Computed values

In3Ga3AsP5 in Pm by HSE06 → crystal density 4.410 g/cm3, avg. NN distance rNN 2.426 Å, unit-cell edge length a 6.951 Å, unit-cell edge length b 12.21 Å, unit-cell edge length c 6.952 Å, angle between the a and c axes of the conventional cell 90.77 deg
V4In2CN in P-3m1, Si substituting for C, 1 in 4 by r2SCAN → electronic density of states near the Fermi level (within about 0.4 eV) 0.733 states/eV per atom
(010) YScIn2N4 surface in P21/m, 6.6 Å thick film by PBEsol → specific surface energy 1.97 J m⁻²
LuSc5Ru4Al2 in I4/mmm by OFR2 (remark: doubtful: it includes the strain energy of another functional's geometry) → formation energy -0.56 eV per atom